C4H12CoN2O6S2 [P21/c] by r2SCAN+rVV10 → mean Bader charge on nitrogen atoms -1.13 e, mean Bader charge on hydrogen atoms 0.19 e, mean Bader charge on cobalt atoms 1.42 e, mean Bader charge on carbon atoms 0.10 e, mean Bader charge on oxygen atoms -1.41 e, mean Bader charge on sulfur atoms 3.32 e